[r2SCAN] EuAg2 in Imma: product of resistivity and electron mean free path along the least favourable axis = 24.2 ×10⁻¹⁶ Ω m², current spin polarization = -8 %
[r2SCAN] La10Si8N3 in P-62m: product of resistivity and electron mean free path along the least favourable axis = 74.2 ×10⁻¹⁶ Ω m²
[r2SCAN] CaMg11Ag in C2/m: product of resistivity and electron mean free path along the least favourable axis = 14.8 ×10⁻¹⁶ Ω m²
[r2SCAN] La2PdCu3Sn4 in P-4m2: product of resistivity and electron mean free path along the least favourable axis = 24.3 ×10⁻¹⁶ Ω m²